Relaxed structures from a DFT study of these cases:
- an O vacancy with added Cl near the interface of SiO2 on Si(001) (model 2)
- an O vacancy near the interface of SiO2 on Si(001) (model 2)

They can include metastable forms and reference structures, such as a clean host or a free molecule. Learned potentials proposed many of the starting structures, and made any amorphous part.

A periodic cell (ClH6O83Si167, net moment 1 μB), relaxed in r2SCAN:
257
Lattice="12.1738 0 0 0 12.1738 0 0.0833 -0.0539 29.9199" pbc="T T T"
H 12.123 8.188 0.048
Si 9.065 6.957 0.194
Si 7.026 10.754 0.537
Si 4.111 5.257 0.656
O 7.85 7.94 0.657
Si 0.933 0.416 0.808
O 8.604 5.58 0.911
O 3.867 6.808 1.049
H 3.522 1.243 1.113
Si 10.058 3.018 1.084
Si 11.161 7.764 1.081
O 2.042 11.43 1.136
Si 4.908 1.769 1.212
Si 0.022 4.106 1.211
Si 10.907 11.652 1.252
Si 7.314 8.849 1.934
O 2.985 9.109 1.878
Si 6.143 0.063 2.207
Si 8.731 4.603 2.222
Si 1.13 2.344 2.29
Si 4.735 3.769 2.362
Si 3.539 7.658 2.405
Si 2.51 10.573 2.449
Si 9.915 1.159 2.473
Si 12.051 6.078 2.454
Si 10.989 9.663 2.457
Si 6.735 4.286 3.529
Si 5.584 8.01 3.501
Si 7.923 0.673 3.63
Si 9.028 9.2 3.615
Si 4.348 11.507 3.61
Si 2.953 3.017 3.671
Si 1.792 6.687 3.695
Si 10.268 5.472 3.812
Si 0.631 10.232 3.821
Si 11.64 1.825 3.866
Si 6.125 6.138 4.895
Si 3.672 1.176 4.97
Si 7.302 2.49 4.985
Si 2.387 4.849 5.043
Si 9.633 7.362 5.04
Si 4.933 9.724 5.011
Si 8.484 11.006 5.013
Si 0.04 12.119 5.119
Si 10.964 3.669 5.15
Si 1.217 8.44 5.161
Si 5.48 1.843 6.347
Si 4.285 5.49 6.304
Si 1.884 0.578 6.408
Si 9.104 3.05 6.421
Si 7.852 6.72 6.405
Si 11.496 7.901 6.428
Si 3.096 9.105 6.398
Si 6.696 10.372 6.403
Si 10.328 11.555 6.397
Si 0.61 4.285 6.478
Si 6.085 0.024 7.738
Si 4.875 3.671 7.716
Si 3.673 7.282 7.741
Si 9.732 1.21 7.757
Si 1.242 2.414 7.764
Si 8.491 4.887 7.765
Si 12.135 6.102 7.813
Si 7.275 8.548 7.772
Si 10.931 9.743 7.774
Si 2.47 10.935 7.763
Si 7.915 0.599 9.105
Si 11.578 1.798 9.114
Si 3.056 3.053 9.114
Si 6.679 4.264 9.13
Si 1.824 6.729 9.118
Si 5.456 7.927 9.13
Si 9.107 9.144 9.129
Si 0.612 10.349 9.108
Si 4.27 11.59 9.114
Si 10.312 5.474 9.153
Si 12.192 -0.02 10.504
Si 3.651 1.221 10.495
Si 7.286 2.4 10.464
Si 10.941 3.616 10.469
Si 2.43 4.889 10.457
Si 6.083 6.112 10.486
Si 9.715 7.33 10.485
Si 1.211 8.55 10.5
Si 4.844 9.77 10.475
Si 8.531 10.975 10.498
Si 9.116 2.97 11.815
Si 0.596 4.271 11.8
Si 4.251 5.498 11.828
Si 11.531 7.952 11.848
Si 6.674 10.387 11.805
Si 1.841 0.587 11.884
Si 5.478 1.803 11.858
Si 7.904 6.742 11.851
Si 3.025 9.199 11.865
Si 10.374 11.547 11.886
Si 8.499 4.83 13.09
Si 12.105 6.092 13.141
Si 9.748 1.186 13.25
Si 1.243 2.467 13.161
Si 4.898 3.664 13.172
Si 3.639 7.348 13.155
Si 7.303 8.624 13.183
Si 6.037 12.133 13.242
Si 10.968 9.737 13.309
Si 2.416 10.959 13.348
Si 1.756 6.755 14.427
Si 11.618 1.903 14.544
Si 3.092 3.033 14.511
Si 6.733 4.28 14.518
Si 10.255 5.456 14.477
Si 5.483 7.969 14.495
Si 7.878 0.526 14.572
Si 9.076 9.228 14.644
Si 4.275 11.508 14.729
Si 0.58 10.346 14.764
Si 2.56 4.986 15.689
Si 7.43 2.45 15.81
Si 6.305 6.211 15.802
Si 9.297 7.176 15.764
Si 11.003 3.75 15.931
Si 12.155 0.145 16.006
Si 3.707 1.271 15.971
Si 1.098 8.357 16.042
Si 4.823 9.573 16.102
Si 8.475 11.007 16.15
O 7.815 6.698 16.41
Si 4.21 6.022 17.049
Si 11.31 7.289 17.005
Si 0.809 4.349 17.099
Si 10.105 0.297 17.236
Si 5.632 2.003 17.191
Si 9.35 2.618 17.191
Si 1.873 0.679 17.337
Si 3.189 8.217 17.315
Si 6.708 9.98 17.519
O 5.473 3.406 18.009
H 2.262 11.623 18.078
O 6.071 0.903 18.3
Si 1.627 2.701 18.51
O 11.032 7.608 18.58
O 9.042 3.325 18.659
Si 4.317 4.332 18.676
Cl 0.949 5.688 18.763
O 3.033 8.546 18.92
O 10.257 10.064 18.901
O 3.078 3.315 18.965
Si 6.029 11.63 19.008
Si 10.594 11.591 19.331
Si 7.115 8.454 19.393
O 6.247 7.058 19.453
Si 10.224 8.594 19.551
O 4.54 11.416 19.62
O 8.688 8.114 19.682
O 0.66 2.709 19.813
O 12.142 11.738 19.834
O 4.844 4.89 20.1
O 7.089 11.634 20.239
Si 8.948 3.128 20.265
Si 2.98 8.332 20.528
O 8.016 1.86 20.601
Si 5.382 6.317 20.632
H 6.607 9.22 20.554
O 9.681 11.986 20.617
O 2.366 0.035 20.848
O 10.423 2.824 20.838
O 11.033 8.692 20.937
Si 8.196 0.316 21.036
O 8.306 4.412 21.02
O 4.097 7.245 21.002
O 1.481 7.936 20.989
Si 3.697 11.283 20.988
Si 11.987 2.688 21.18
O 3.311 9.74 21.233
Si 0.786 12.093 21.199
Si 12.214 7.915 21.726
O 11.722 6.381 21.785
O 0.181 1.266 21.862
O 6.343 5.952 21.894
O 0.174 3.855 22.218
O 4.613 11.734 22.233
Si 7.359 4.747 22.305
O 0.662 10.913 22.27
H 8.027 0.143 22.48
O 6.581 3.388 22.745
Si 12.026 5.271 22.906
O 0.088 8.606 23.202
O 8.238 5.205 23.594
Si 12.219 10.189 23.56
O 1.154 5.774 23.7
Si 4.607 0.013 23.779
O 4.945 1.584 23.785
O 10.715 10.755 23.782
O 10.82 5.252 23.964
Si 6.112 2.636 24.102
O 3.141 11.894 24.399
Si 9.437 4.771 24.602
O 9.553 3.158 24.722
O 5.714 11.414 24.651
O 7.331 1.837 24.827
O 8.21 10.635 24.768
O 5.592 6.366 24.941
O 6.316 8.889 24.945
O 0.963 10.483 24.868
O 3.237 5.2 25.007
Si 9.73 11.091 25.021
O 5.513 3.756 25.09
O 9.668 0.53 25.24
Si 1.652 5.396 25.175
Si 8.833 1.905 25.441
Si 6.732 10.394 25.353
Si 4.745 5.102 25.493
Si 2.388 10.967 25.481
O 0.969 3.974 25.599
Si 6.051 7.605 25.87
O 3.316 9.7 25.873
O 9.232 5.452 26.062
O 1.285 6.618 26.181
O 10.312 10.168 26.213
O 2.917 2.454 26.543
O 7.395 7.24 26.688
O 0.455 1.553 26.807
Si 1.381 2.908 26.757
O 4.874 7.914 26.936
O 2.154 11.751 26.873
O 8.763 2.234 27.02
O 6.684 10.533 26.986
O 4.734 5.17 27.11
H 3.627 2.653 27.163
Si 8.292 6.023 27.254
Si 3.738 8.997 27.28
O 12.024 8.501 27.486
Si 1.097 7.428 27.574
Si 11.132 9.871 27.563
Si 0.906 0.229 27.661
O 7.313 4.818 27.744
O 12.007 11.209 27.841
O 2.433 8.29 27.92
O 5.44 2.923 28.07
O 1.15 3.689 28.138
Si 5.779 4.516 28.142
O 5.509 0.299 28.257
O 4.416 10.062 28.31
Si 5.834 10.871 28.355
O 9.283 0.155 28.488
Si 8.875 1.723 28.532
O 9.154 6.6 28.506
O 0.92 6.277 28.719
O 10.006 9.788 28.753
Si 5.864 1.68 29.035
O 1.275 0.743 29.156
O 7.457 1.822 29.299
Si 1.314 4.789 29.289
O 9.877 2.653 29.393
O 5.498 5.133 29.601
Si 9.393 11.095 29.575
O 2.885 4.728 29.742

A periodic cell (ClH6O83Si167, charge -1), relaxed in r2SCAN:
257
Lattice="12.1738 0 0 0 12.1738 0 0.0833 -0.0539 29.9199" pbc="T T T"
H 12.123 8.193 0.058
Si 9.068 6.955 0.192
Si 7.021 10.753 0.538
Si 4.103 5.25 0.662
O 7.851 7.936 0.652
Si 0.931 0.412 0.813
O 8.609 5.577 0.909
H 3.524 1.238 1.107
Si 10.059 3.015 1.097
O 3.843 6.799 1.051
Si 11.16 7.762 1.087
O 2.038 11.424 1.14
Si 4.908 1.767 1.218
Si 0.022 4.103 1.228
Si 10.903 11.65 1.252
Si 7.312 8.842 1.932
O 2.977 9.102 1.881
Si 6.141 0.058 2.211
Si 8.729 4.601 2.224
Si 1.129 2.336 2.299
Si 4.73 3.764 2.369
Si 3.531 7.651 2.411
Si 9.916 1.153 2.482
Si 12.048 6.077 2.465
Si 10.985 9.661 2.461
Si 2.506 10.566 2.453
Si 6.734 4.278 3.53
Si 5.58 7.999 3.498
Si 7.923 0.664 3.635
Si 9.024 9.191 3.617
Si 4.346 11.499 3.613
Si 2.952 3.007 3.681
Si 1.789 6.681 3.706
Si 10.264 5.465 3.819
Si 0.628 10.226 3.826
Si 11.642 1.814 3.876
Si 6.121 6.128 4.896
Si 3.672 1.165 4.976
Si 7.302 2.481 4.988
Si 9.629 7.354 5.045
Si 4.931 9.713 5.011
Si 8.483 10.995 5.018
Si 2.383 4.84 5.051
Si 0.042 12.108 5.131
Si 10.963 3.659 5.157
Si 1.212 8.435 5.168
Si 4.282 5.478 6.309
Si 1.889 0.563 6.42
Si 5.482 1.829 6.351
Si 9.104 3.035 6.426
Si 7.847 6.705 6.405
Si 11.492 7.89 6.434
Si 3.095 9.096 6.402
Si 6.694 10.358 6.403
Si 10.327 11.542 6.406
Si 0.609 4.271 6.487
Si 6.087 0.008 7.739
Si 4.871 3.656 7.718
Si 3.67 7.272 7.744
Si 9.73 1.195 7.766
Si 1.243 2.397 7.773
Si 8.49 4.873 7.767
Si 12.134 6.091 7.819
Si 7.27 8.531 7.77
Si 10.93 9.731 7.785
Si 2.478 10.919 7.778
Si 7.91 0.579 9.113
Si 11.579 1.776 9.123
Si 3.058 3.032 9.122
Si 6.675 4.249 9.127
Si 1.825 6.715 9.124
Si 5.452 7.917 9.132
Si 9.1 9.121 9.127
Si 0.616 10.331 9.119
Si 4.286 11.57 9.128
Si 10.312 5.458 9.155
Si 3.652 1.196 10.506
Si 7.268 2.384 10.464
Si 10.941 3.598 10.468
Si 2.434 4.873 10.458
Si 6.082 6.1 10.478
Si 9.718 7.314 10.487
Si 1.219 8.534 10.514
Si 4.863 9.753 10.498
Si 8.522 10.945 10.498
Si 12.188 12.13 10.519
Si 9.104 2.946 11.797
Si 0.601 4.25 11.797
Si 4.257 5.487 11.824
Si 7.899 6.728 11.843
Si 6.691 10.363 11.85
Si 1.844 0.557 11.897
Si 5.465 1.795 11.879
Si 11.535 7.928 11.855
Si 3.037 9.187 11.879
Si 10.362 11.493 11.882
Si 8.484 4.811 13.059
Si 12.118 6.068 13.14
Si 9.711 1.136 13.206
Si 1.245 2.442 13.155
Si 4.874 3.664 13.191
Si 3.672 7.337 13.157
Si 7.351 8.591 13.226
Si 10.973 9.7 13.334
Si 6.017 12.122 13.265
Si 2.411 10.929 13.378
Si 10.254 5.378 14.431
Si 1.785 6.755 14.408
Si 11.585 1.815 14.456
Si 3.057 3.066 14.54
Si 6.737 4.264 14.507
Si 5.515 7.955 14.51
Si 7.868 0.497 14.582
Si 9.139 9.124 14.722
Si 0.583 10.286 14.804
Si 4.252 11.518 14.765
Si 2.477 5.006 15.736
Si 7.409 2.431 15.815
Si 11.02 3.631 15.812
Si 6.344 6.187 15.81
Si 9.418 7.044 15.863
Si 12.132 0.12 15.967
Si 3.66 1.306 15.993
Si 1.117 8.287 16.082
Si 4.822 9.565 16.101
Si 8.478 10.958 16.146
O 7.872 6.62 16.425
Si 4.222 6.041 17.03
Si 9.363 2.584 17.147
Si 0.518 4.756 17.076
Si 10.096 0.254 17.206
Si 5.601 2.021 17.203
Si 11.522 6.927 17.152
Si 1.717 0.978 17.291
Si 3.211 8.225 17.346
Si 6.703 9.962 17.518
O 5.444 3.401 18.052
O 6.104 0.891 18.258
H 2.088 12.091 18.262
Si 1.435 3.088 18.442
O 9.113 3.304 18.628
Si 4.269 4.38 18.64
O 11.201 7.401 18.69
O 3.01 3.359 18.803
O 10.451 9.94 18.771
O 3.126 8.706 18.924
Si 6.014 11.632 18.987
Cl 1.756 6.017 19.104
Si 10.633 11.485 19.257
Si 7.19 8.414 19.356
O 6.28 7.048 19.454
O 8.778 8.044 19.507
Si 10.333 8.493 19.482
O 4.517 11.483 19.592
O 0.628 2.907 19.838
O 12.145 11.728 19.825
O 4.802 4.906 20.082
Si 8.959 3.099 20.227
O 7.035 11.616 20.251
O 8.074 1.789 20.528
Si 3.014 8.387 20.519
O 9.649 11.808 20.515
Si 5.368 6.322 20.611
H 6.806 9.177 20.564
O 2.364 0.035 20.859
O 10.404 2.845 20.889
O 11.012 8.687 20.932
Si 8.221 0.246 20.979
O 8.254 4.363 20.965
O 4.127 7.293 21.002
Si 3.718 11.32 20.981
O 1.508 8.147 21.066
Si 11.978 2.75 21.196
Si 0.784 12.11 21.18
O 3.426 9.77 21.262
Si 12.228 7.97 21.728
O 0.197 1.304 21.809
O 11.798 6.415 21.783
O 6.325 5.926 21.878
O 4.625 11.832 22.22
O 0.139 3.865 22.302
Si 7.338 4.716 22.263
O 0.64 10.958 22.284
H 8.107 0.11 22.433
O 6.564 3.359 22.73
Si 12.035 5.316 22.924
O 12.205 8.64 23.22
O 8.233 5.171 23.548
Si 12.196 10.222 23.561
O 1.158 5.801 23.739
Si 4.598 0.04 23.779
O 10.699 10.802 23.789
O 4.928 1.611 23.867
O 10.803 5.333 23.963
Si 6.121 2.65 24.115
O 3.133 11.893 24.39
Si 9.431 4.795 24.577
O 5.701 11.422 24.645
O 9.584 3.185 24.735
O 7.353 1.86 24.829
O 8.203 10.673 24.789
O 5.578 6.398 24.949
O 0.943 10.506 24.876
O 3.244 5.176 25.023
O 6.322 8.906 24.958
Si 9.726 11.12 25.035
O 5.561 3.794 25.101
Si 1.662 5.396 25.197
O 9.68 0.556 25.271
Si 8.852 1.937 25.449
Si 6.723 10.418 25.357
Si 4.757 5.118 25.499
Si 2.374 10.977 25.475
O 0.968 3.978 25.617
Si 6.04 7.629 25.885
O 3.293 9.706 25.879
O 9.193 5.477 26.037
O 1.314 6.612 26.217
O 10.312 10.181 26.217
O 2.903 2.45 26.595
O 7.374 7.257 26.718
O 0.443 1.557 26.82
Si 1.366 2.913 26.778
O 4.862 7.938 26.949
O 2.152 11.764 26.87
O 8.771 2.263 27.03
O 6.67 10.551 26.991
O 4.743 5.188 27.118
H 3.617 2.691 27.194
Si 8.284 6.036 27.253
Si 3.722 9.018 27.29
O 12.019 8.499 27.493
Si 1.099 7.434 27.597
Si 11.13 9.874 27.564
Si 0.905 0.231 27.665
O 7.317 4.827 27.761
O 2.425 8.311 27.947
O 12.012 11.205 27.851
O 5.437 2.937 28.079
O 1.112 3.699 28.153
Si 5.781 4.529 28.151
O 5.507 0.315 28.265
O 4.4 10.088 28.315
Si 5.824 10.885 28.36
O 9.275 0.163 28.489
Si 8.876 1.735 28.537
O 9.161 6.601 28.501
O 0.922 6.287 28.747
O 10.001 9.793 28.752
Si 5.865 1.694 29.043
O 1.276 0.743 29.162
O 7.459 1.838 29.302
Si 1.307 4.791 29.305
O 9.885 2.651 29.405
O 5.495 5.139 29.613
Si 9.387 11.101 29.574
O 2.885 4.713 29.736

A periodic cell (ClH6O83Si167, charge +1), relaxed in HSE06:
257
Lattice="12.1738 0 0 0 12.1738 0 0.0833 -0.0539 29.9199" pbc="T T T"
H 12.102 8.161 0.075
Si 9.048 6.942 0.233
Si 7.027 10.743 0.549
Si 4.109 5.253 0.684
O 7.835 7.923 0.695
Si 0.931 0.401 0.831
O 8.598 5.57 0.957
Si 10.055 3.007 1.109
O 3.89 6.8 1.091
Si 11.145 7.747 1.113
H 3.526 1.226 1.169
Si 4.914 1.754 1.243
Si 0.014 4.098 1.235
O 2.043 11.427 1.172
Si 10.91 11.636 1.281
O 2.984 9.098 1.911
Si 7.309 8.845 1.959
Si 6.152 0.047 2.225
Si 1.128 2.335 2.302
Si 8.734 4.586 2.255
Si 4.741 3.758 2.381
Si 3.542 7.653 2.435
Si 9.922 1.146 2.497
Si 12.045 6.065 2.483
Si 10.99 9.648 2.485
Si 2.513 10.562 2.473
Si 5.587 8.007 3.527
Si 7.93 0.658 3.647
Si 6.737 4.27 3.55
Si 9.027 9.189 3.634
Si 4.357 11.494 3.625
Si 2.955 3.003 3.681
Si 1.791 6.675 3.713
Si 10.27 5.456 3.84
Si 0.633 10.218 3.841
Si 11.648 1.812 3.882
Si 6.129 6.126 4.905
Si 3.677 1.163 4.977
Si 7.306 2.475 4.999
Si 4.937 9.717 5.031
Si 8.489 10.993 5.028
Si 2.39 4.834 5.053
Si 9.634 7.351 5.054
Si 0.045 12.105 5.133
Si 10.972 3.652 5.166
Si 1.22 8.426 5.178
Si 4.289 5.477 6.308
Si 1.893 0.562 6.416
Si 5.484 1.827 6.353
Si 9.111 3.03 6.429
Si 7.854 6.703 6.412
Si 11.497 7.885 6.437
Si 3.101 9.092 6.41
Si 6.703 10.36 6.414
Si 10.333 11.538 6.406
Si 0.617 4.269 6.488
Si 6.092 0.013 7.741
Si 4.881 3.658 7.715
Si 3.679 7.266 7.745
Si 9.736 1.191 7.761
Si 1.251 2.396 7.768
Si 8.499 4.87 7.764
Si 12.141 6.086 7.817
Si 7.276 8.53 7.772
Si 10.936 9.727 7.781
Si 2.479 10.92 7.772
Si 7.918 0.583 9.109
Si 11.584 1.775 9.109
Si 3.067 3.035 9.11
Si 6.688 4.245 9.121
Si 1.831 6.711 9.116
Si 5.462 7.912 9.131
Si 9.107 9.121 9.123
Si 0.619 10.333 9.109
Si 4.286 11.572 9.117
Si 10.317 5.457 9.15
Si 2.441 4.871 10.449
Si 3.666 1.204 10.487
Si 7.286 2.386 10.463
Si 10.941 3.592 10.454
Si 6.1 6.092 10.47
Si 9.722 7.314 10.479
Si 1.225 8.534 10.495
Si 4.864 9.756 10.479
Si 8.526 10.948 10.486
Si 12.195 12.134 10.501
Si 9.12 2.949 11.805
Si 0.599 4.239 11.773
Si 4.274 5.474 11.806
Si 7.912 6.725 11.842
Si 11.541 7.94 11.834
Si 6.689 10.372 11.824
Si 1.856 0.568 11.864
Si 5.482 1.786 11.862
Si 3.039 9.187 11.853
Si 10.366 11.511 11.861
Si 1.242 2.439 13.134
Si 8.495 4.811 13.074
Si 12.116 6.065 13.098
Si 3.694 7.335 13.117
Si 9.716 1.134 13.213
Si 4.899 3.651 13.168
Si 7.335 8.6 13.191
Si 10.981 9.723 13.3
Si 2.435 10.95 13.331
Si 6.036 12.122 13.254
Si 1.798 6.726 14.331
Si 10.275 5.412 14.438
Si 11.604 1.796 14.463
Si 3.076 3.022 14.494
Si 6.741 4.253 14.513
Si 5.511 7.962 14.495
Si 7.874 0.509 14.587
Si 9.115 9.196 14.661
Si 0.596 10.363 14.737
Si 4.269 11.498 14.734
Si 2.574 5.004 15.657
Si 7.405 2.431 15.835
Si 10.938 3.606 15.789
Si 6.337 6.194 15.779
Si 9.341 7.108 15.761
Si 1.219 8.357 15.906
Si 12.146 0.136 16.03
Si 3.672 1.271 15.958
Si 4.865 9.574 16.101
Si 8.475 10.982 16.155
O 7.856 6.657 16.392
Si 0.72 4.258 16.872
Si 4.234 6.027 17.022
Si 11.374 7.596 16.951
Si 5.575 1.983 17.184
Si 9.334 2.582 17.2
Si 10.098 0.246 17.266
Si 3.234 8.217 17.279
Si 1.834 0.792 17.359
Si 6.738 9.967 17.545
O 5.342 3.344 18.043
O 6.019 0.847 18.242
Cl 12.129 5.857 18.222
O 11.2 8.568 18.221
H 2.21 11.785 18.173
Si 1.536 2.852 18.529
O 9.108 3.374 18.637
Si 4.29 4.386 18.687
O 2.994 8.506 18.875
O 2.928 3.555 19.006
Si 6.031 11.622 19.035
O 8.869 7.838 19.291
Si 7.304 8.374 19.308
O 9.707 10.26 19.432
O 6.289 7.101 19.472
Si 10.197 8.745 19.48
Si 10.432 11.708 19.473
O 4.543 11.379 19.633
O 0.496 2.944 19.763
O 12.015 11.673 19.868
O 4.88 4.94 20.079
Si 8.899 3.249 20.248
O 7.085 11.742 20.26
O 7.857 2.053 20.529
Si 2.962 8.316 20.488
H 7.138 9.177 20.54
Si 5.41 6.36 20.64
O 9.648 0.245 20.691
O 2.308 0.014 20.759
O 11.065 8.54 20.795
O 10.336 2.949 20.915
O 1.487 7.841 20.934
O 8.263 4.543 20.984
O 4.119 7.284 20.966
Si 3.642 11.273 20.967
Si 8.093 0.545 21.054
Si 11.909 2.769 21.18
O 3.227 9.735 21.183
Si 0.74 12.101 21.165
O 0.171 1.321 21.733
Si 12.226 7.858 21.681
O 11.731 6.334 21.806
O 6.324 6.002 21.927
O 4.517 11.722 22.23
O 0.158 3.841 22.288
Si 7.356 4.803 22.321
O 0.644 10.991 22.299
H 7.89 0.398 22.494
O 6.6 3.433 22.758
Si 12.023 5.263 22.968
O 0.08 8.633 23.104
Si 12.217 10.194 23.55
O 8.262 5.235 23.592
O 4.982 1.569 23.734
O 1.153 5.78 23.738
Si 4.596 0.009 23.774
O 10.712 10.733 23.799
O 10.82 5.273 24.021
Si 6.114 2.647 24.094
O 3.149 11.916 24.44
Si 9.428 4.789 24.634
O 5.718 11.386 24.599
O 7.329 1.864 24.837
O 9.54 3.177 24.751
O 0.985 10.446 24.842
O 8.206 10.631 24.779
O 3.233 5.234 25.034
O 5.61 6.35 24.966
O 6.325 8.874 24.964
Si 9.724 11.091 25.034
O 5.466 3.741 25.073
O 9.655 0.534 25.221
Si 1.651 5.406 25.215
Si 6.724 10.388 25.35
Si 8.83 1.911 25.454
Si 4.741 5.099 25.508
Si 2.383 10.966 25.491
O 0.98 3.981 25.636
Si 6.046 7.598 25.895
O 3.314 9.709 25.895
O 9.202 5.466 26.088
O 1.265 6.626 26.209
O 10.307 10.183 26.233
O 2.905 2.439 26.572
O 7.374 7.242 26.739
O 0.444 1.564 26.849
Si 1.379 2.91 26.792
O 4.85 7.903 26.934
O 2.113 11.744 26.874
O 8.77 2.208 27.036
O 6.654 10.554 26.977
O 4.736 5.15 27.122
H 3.621 2.635 27.181
Si 8.272 6.022 27.292
Si 3.729 8.993 27.295
O 12.016 8.511 27.513
Si 1.085 7.435 27.601
Si 11.119 9.877 27.585
Si 0.888 0.229 27.685
O 7.301 4.808 27.77
O 2.422 8.294 27.934
O 11.986 11.216 27.867
O 5.422 2.913 28.101
O 1.162 3.696 28.169
Si 5.768 4.502 28.163
O 5.486 0.288 28.29
O 4.42 10.042 28.329
Si 5.826 10.866 28.363
O 9.282 0.153 28.531
O 9.134 6.585 28.547
Si 8.867 1.715 28.555
O 0.913 6.283 28.743
O 9.997 9.788 28.772
Si 5.851 1.667 29.057
O 1.271 0.722 29.181
O 7.444 1.808 29.305
Si 1.305 4.798 29.317
O 9.855 2.649 29.424
O 5.48 5.12 29.618
Si 9.392 11.089 29.605
O 2.865 4.743 29.798
